Simulation summary

Task: estimate the PW6B95-D3(BJ)//ωB97X-D3(BJ) result for the gas-phase abstraction Ta((CH3)3CN)(N(CH3)2)3 + OH → Ta((CH3)3CN)(CH3NCH2)(N(CH3)2)2 + H2O (remark: the same calculation in ωB97M-V missed its lab check on transition metals' reaction enthalpies).
Answer: reaction enthalpy ΔH<sub>r</sub> (298 K) -119.1 kJ/mol

Task: estimate the ωB97M-V//ωB97X-D3(BJ) result for the gas-phase ligand exchange YCl3 + SiH2Cl2 → YHCl2 + SiHCl3 (remark: not checked against measurements).
Answer: reaction enthalpy ΔH<sub>r</sub> (298 K) 133.3 kJ/mol, Gibbs free energy of the products relative to the reactants at 100 °C and 1 bar 129.8 kJ/mol, Gibbs free energy of the products relative to the reactants at 200 °C and 1 bar 128.3 kJ/mol, Gibbs free energy of the products relative to the reactants at 300 °C and 1 bar 126.6 kJ/mol and Gibbs free energy of the products relative to the reactants at 400 °C and 1 bar 124.7 kJ/mol

Task: estimate the PW6B95-D3(BJ)//ωB97X-D3(BJ) result for the gas-phase oxidative addition Rh(C2H4)(acac) + CH4 → RhH(C2H4)(acac)(CH3) (acac: acetylacetonate) (remark: the same calculation in ωB97M-V missed its lab check on transition metals' reaction enthalpies).
Answer: reaction enthalpy ΔH<sub>r</sub> (298 K) 1.8 kJ/mol

Q: What does r2SCAN-D4//ωB97X-D3(BJ) give for the gas-phase reaction SiH(CH<sub>3</sub>)<sub>3</sub> + PH<sub>3</sub> → CH<sub>3</sub>SiH(CH<sub>3</sub>)PH<sub>2</sub> + CH<sub>4</sub>?
A: The reaction enthalpy ΔH<sub>r</sub> (298 K) is -25.6 kJ/mol.

Q: What does ωB97M-V//ωB97X-D3(BJ) give for the ligand redistribution TiHCl<sub>3</sub>(g) + SiH<sub>4</sub>(g) → TiH<sub>2</sub>Cl<sub>2</sub>(g) + SiH<sub>3</sub>Cl(g) (remark: not checked against measurements)?
A: The reaction enthalpy ΔH<sub>r</sub> (298 K) is 101.2 kJ/mol, the Gibbs free energy of the products relative to the reactants at 100 °C and 1 bar is 93.7 kJ/mol, the Gibbs free energy of the products relative to the reactants at 200 °C and 1 bar is 91.4 kJ/mol, the Gibbs free energy of the products relative to the reactants at 300 °C and 1 bar is 89.1 kJ/mol and the Gibbs free energy of the products relative to the reactants at 400 °C and 1 bar is 86.6 kJ/mol.

Q: What does ωB97M-V//ωB97X-D3(BJ) give for the insertion channel of the gas-phase SiF<sub>2</sub> + IrCl(CO)<sub>3</sub> reaction leading to Ir(SiClF<sub>2</sub>)(CO)<sub>3</sub> (remark: this method missed its lab check on transition metals' reaction enthalpies)?
A: The reaction enthalpy ΔH<sub>r</sub> (298 K) is -207.3 kJ/mol, the Gibbs free energy of the products relative to the reactants at 100 °C and 1 bar is -147.5 kJ/mol, the Gibbs free energy of the products relative to the reactants at 200 °C and 1 bar is -130.9 kJ/mol, the Gibbs free energy of the products relative to the reactants at 300 °C and 1 bar is -114.4 kJ/mol and the Gibbs free energy of the products relative to the reactants at 400 °C and 1 bar is -98.0 kJ/mol.

Task: estimate the ωB97M-V//ωB97X-D3(BJ) result for the gas-phase protolysis TaH3Cp2 + CH3OH → TaH2(CH3O)Cp2 + H2 (remark: this method missed its lab check on transition metals' reaction enthalpies).
Answer: reaction enthalpy ΔH<sub>r</sub> (298 K) -18.3 kJ/mol, Gibbs free energy of the products relative to the reactants at 100 °C and 1 bar -4.0 kJ/mol, Gibbs free energy of the products relative to the reactants at 200 °C and 1 bar -0.3 kJ/mol, Gibbs free energy of the products relative to the reactants at 300 °C and 1 bar 3.2 kJ/mol and Gibbs free energy of the products relative to the reactants at 400 °C and 1 bar 6.5 kJ/mol

Q: What does r2SCAN+rVV10//PBE0-D3(BJ) give for the gas-phase reaction CH3C(CH3)NCHCH2 → CH3C(CH2)NCHCH2 + H (remark: not checked against measurements)?
A: The heat of reaction, ΔH, at 298 K is 330.9 kJ/mol.

Q: What does PW6B95-D3(BJ)//ωB97X-D3(BJ) give for the gas-phase metathesis of IrCl3 with SiH3N(CH3)2 to form Ir(N(CH3)2)Cl2 and SiH3Cl (remark: not checked against measurements; strong spin-orbit coupling is left out)?
A: The reaction enthalpy ΔH<sub>r</sub> (298 K) is -104.1 kJ/mol.

Task: estimate the PBE0-D3(BJ)//ωB97X-D3(BJ) result for the gas-phase protolysis MoF6 + PH3 → Mo(PH2)F5 + HF (remark: the same calculation in ωB97M-V missed its lab check on transition metals' reaction enthalpies).
Answer: reaction enthalpy ΔH<sub>r</sub> (298 K) 75.3 kJ/mol

Q: What does PW6B95-D3(BJ)//ωB97X-D3(BJ) give for the gas-phase ligand exchange MoHCl4 + SiH4 → MoH2Cl3 + SiH3Cl (remark: not checked against measurements)?
A: The reaction enthalpy ΔH<sub>r</sub> (298 K) is -31.7 kJ/mol.

Q: What does PBE0-D3(BJ)//ωB97X-D3(BJ) give for the gas-phase reaction SiH<sub>2</sub>Cl<sub>2</sub> + CH<sub>3</sub>CH<sub>2</sub>OH → SiHCl<sub>2</sub>OCH<sub>2</sub>CH<sub>3</sub> + H<sub>2</sub>?
A: The reaction enthalpy ΔH<sub>r</sub> (298 K) is -103.2 kJ/mol.

Q: What does r2SCAN-D4//ωB97X-D3(BJ) give for the gas-phase protolysis Nb((CH3)3CN)(N(CH3)2)3 + CH3OH → Nb((CH3)3CN)(N(CH3)2)2(CH3O) + HN(CH3)2 (remark: the same calculation in ωB97M-V missed its lab check on transition metals' reaction enthalpies)?
A: The reaction enthalpy ΔH<sub>r</sub> (298 K) is -59.0 kJ/mol.

Q: What does r2SCAN-D4//ωB97X-D3(BJ) give for IrF6 + (CH3)2NNH2 → Ir(CH3N(CH3)NH)F5 + HF (protonolysis, gas phase) (remark: the same calculation in ωB97M-V missed its lab check on transition metals' reaction enthalpies; spin-contaminated; strong spin-orbit coupling is left out)?
A: The reaction enthalpy ΔH<sub>r</sub> (298 K) is -207.6 kJ/mol.

Task: estimate the PW6B95-D3(BJ)//ωB97X-D3(BJ) result for the gas-phase reaction Sc(OH)<sub>2</sub>Cl + H<sub>2</sub>O → Sc(OH)<sub>3</sub> + HCl (remark: the same calculation in ωB97M-V missed its lab check on transition metals' reaction enthalpies; a structure keeps a stray imaginary mode).
Answer: reaction enthalpy ΔH<sub>r</sub> (298 K) 49.5 kJ/mol

Task: estimate the PW6B95-D3(BJ)//ωB97X-D3(BJ) result for the gas-phase abstraction SiCl(CH3)3 + Br → SiCl(CH2)(CH3)2 + HBr.
Answer: reaction enthalpy ΔH<sub>r</sub> (298 K) 62.0 kJ/mol